Calculated properties

| formula | symmetry | case | theory | remark | surface energy [J m-2] | expt. |
|---|---|---|---|---|---|---|
| Ta4V | Fmmm | (010) surface, 9.2 Å film | DFT (PBE) | doubtful: it includes the strain energy of another functional's geometry | 2.49 | - |
| TiTa (0 1 0) surface | Cmmm, No. 65 | film thickness 18.6 Å | EAM (force field) | - | 1.65 | - |
| ordered Cd$_{0.2}$Hg$_{0.8}$Se (1 0 0) surface | I$\bar{4}$m2, No. 119 | film thickness 4.4 Å | AM05 | doubtful: it includes the strain energy of another functional's geometry | 0.18 | - |
| CdZnSe2 | R3m | (11-20) surface, 8.3 Å film | DFT (PBEsol) | - | 0.33 | - |
| ZrLi (1 0 0) surface | P4/nmm, No. 129 | film thickness 9.0 Å | DFT (r2SCAN) | doubtful: it includes the strain energy of another functional's geometry | 1.20 | - |
| hcp Cd (0001) surface | - | film thickness 15.9 Å | DFT (PBE) | - | 0.23 | Cd (phase not stated): mean surface energy 0.675 J/m² (563 to 573 K) |
| LaIrSi$_{3}$ (1 0 0) surface | I4mm, No. 107 | film thickness 6.4 Å | DFT (r2SCAN) | doubtful: it includes the strain energy of another functional's geometry | 1.32 | - |
| Pb$_{4}$S$_{2}$SeTe (1 0 0) surface | C2/m, No. 12 | film thickness 7.0 Å | DFT (PBE) | doubtful: it includes the strain energy of another functional's geometry | 0.51 | - |
| In3AlGa2P3As3 | Cm | (010) surface, 18.3 Å film | DFT (PBEsol) | - | 0.53 | - |
| MgMnGe (1 0 0) surface | P4/nmm, No. 129 | film thickness 7.8 Å | vdW-DF-C09 | doubtful: it includes the strain energy of another functional's geometry | 1.69 | - |
| ZrAgZnC$_{2}$ (1 0 0) surface | I$\bar{4}$m2, No. 119 | film thickness 8.1 Å | revPBE | doubtful: it includes the strain energy of another functional's geometry | 0.65 | - |
| ZrO$_{2}$ (1 0 1) surface | P4$_{2}$/nmc, No. 137 | film thickness 5.9 Å | rigid-ion Morse (force field) | doubtful: this method may have relaxed the cell to another structure than the given one | 1.58 | ZrO2 (tetragonal, P42/nmc): mean surface energy 0.9 J/m² (nanostructure, surface enthalpy, nanocrystalline samples, area from XRD crystallite size, oxide melt solution calorimetry) |